According to HISS, AgIn<sub>5</sub>S<sub>4</sub>Se<sub>4</sub> [#111] has a calculated widest gap near the Fermi level of 1.566 eV and a calculated gap between filled and empty levels of 1.566 eV. At the HSE06 hybrid DFT level, a (100)-oriented NaBeP surface [#129] (11.2 Å thin film) shows a surface energy of 0.59 J/m2. According to r²SCAN+rVV10, Mn on the Cu site (MnCu) in monoclinic W2CuYO8 [P2/c, no. 13] (1 of 4 replaced) has a net spin moment of the cell of 4 μB and a largest spin moment on one atom of 4.239 μB. According to HSE06 hybrid DFT, Rb substituting for K in KNaPH [P3m1] (1 in 18) has a calculated widest gap near the Fermi level of 1.849 eV and a calculated gap between filled and empty levels of 1.849 eV. According to DFT (PBEsol), a substitutional mercury impurity at the indium site (Hg<sub>In</sub>) in Ti<sub>2</sub>MnIn [#123] (substitution level 1/8) has a density of states within about 0.4 eV of the Fermi level of 0.622 states/eV per atom. According to HSE06+D3(BJ), a substitutional platinum impurity at the gold site (Pt<sub>Au</sub>) (next to 2 Br) in Au<sub>4</sub>FBr<sub>3</sub> [#35] (substitution level 1/16) (remark: doubtful) has a net spin moment of the cell of 0.000 μB and a largest spin moment on one atom of 0.043 μB. At the HSE06 hybrid DFT level, Ni2AgSn [Ama2] (remark: doubtful: it includes the strain energy of another functional's geometry) shows a formation energy of 0.03 eV/atom. According to r2SCAN meta-GGA, a (001)-oriented Ir<sub>2</sub>PtGe<sub>4</sub> surface [#12] (5.6 Å thin film) has a surface energy of 1.41 J/m2. At the PET-MAD-S 1.6 (machine-learned potential) level, Cu<sub>2</sub>HfSe<sub>3</sub> [#11] shows a bulk modulus of 42 GPa. At the r2SCAN meta-GGA level, K<sub>4</sub>AgAu<sub>3</sub>C<sub>8</sub> [#69] shows a formation energy of 0.15 eV/atom. According to r2SCAN meta-GGA, a (100)-oriented ordered Cs<sub>0.5</sub>Rb<sub>0.5</sub>HCl<sub>2</sub> surface [#97] (7.2 Å thin film) has an ionization potential of 7.36 eV. According to DFT (PBEsol), the (001) surface of Pd2Au8Ag [C2/m] (12.3 Å film) has a surface energy of 1.51 J/m2. According to WC, a substitutional nickel impurity at the platinum site (Ni<sub>Pt</sub>) in Nb<sub>6</sub>PtAg [#200] (substitution level 1/4) has a density of states within about 0.4 eV of the Fermi level of 1.073 states/eV per atom. At the DFT (PBEsol) level, a (100)-oriented Mg<sub>3</sub>Ir<sub>2</sub>Cu surface [#65] (4.3 Å thin film) shows a calculated band gap of 0.00 eV. At the DFT (PBEsol) level, CoPtAl<sub>6</sub> [#8] shows a density of states within about 0.4 eV of the Fermi level of 0.594 states/eV per atom, a spin polarisation near the Fermi level of -22.83 % and a largest spin moment on one atom of 0.939 μB. At the OFR2 level, Pd3In4 [C2/m] shows a density of states within about 0.4 eV of the Fermi level of 0.407 states/eV per atom. At the PBEsol+SOC level, the (001) surface of TmAu2 [I4/mmm] (4.5 Å film) shows a work function of 4.60 eV. According to r2SCAN meta-GGA, a neutral gallium antisite on the aluminum site (Ga<sub>Al</sub>) (site 3 of 3) in In<sub>2</sub>Ga<sub>2</sub>Al<sub>3</sub>As<sub>7</sub> [#8] (pure-element reservoirs, 56-atom supercell) has a formation energy of 0.38 eV. At the r2SCAN meta-GGA level, the neutral niobium vacancy (V<sub>Nb</sub>) in Nb<sub>2</sub>RuIr<sub>9</sub> [#123] (48 atoms per supercell) shows a mean outward shift of the defect site's first shell of neighbours of -0.013 Å and a largest shift of a host atom of 0.090 Å. According to HSE06+D3(BJ), a substitutional iodine impurity at the selenium site (I<sub>Se</sub>) (next to 3 Nb) in NbMo<sub>3</sub>S<sub>4</sub>Se<sub>4</sub> [#187] (substitution level 1/16) has a density of states within about 0.4 eV of the Fermi level of 0.137 states/eV per atom. According to HISS, a (11-20)-oriented LaAgSeTe surface [#166] (11.8 Å thin film) has an electron affinity of 2.68 eV. At the DFT (PBEsol) level, a substitutional indium impurity at the silicon site (In<sub>Si</sub>) in K<sub>2</sub>SiP<sub>2</sub> [#72] (substitution level 1/6) shows a substitution energy of 1.32 eV. At the r2SCAN meta-GGA level, ordered Ta<sub>0.75</sub>Nb<sub>0.25</sub>Pt<sub>3</sub> [#42] shows a mean distance from Nb to its 12 nearest neighbours of 2.805 Å. According to r2SCAN meta-GGA, a film, in (11-20) orientation, of MgSn<sub>2</sub>As<sub>2</sub> (~8 Å thick, indexed on the ordered crystal's axes, outermost Sn replaced by Zn) has an electron affinity of 4.62 eV.